DFT results

intermetallic Y$_3$RhPt$_2$ [Cmmm, no. 65]
functional: r2SCAN
Y 4d electron count per atom (filled states): 2.0
centre of gravity of the occupied Y 4d states with respect to the Fermi energy: -2.92 eV
Rh 4d electron count per atom (filled states): 8.5
centre of gravity of the occupied Rh 4d states with respect to the Fermi energy: -2.34 eV
Pt 5d electron count per atom (filled states): 9.0
centre of gravity of the occupied Pt 5d states with respect to the Fermi energy: -3.56 eV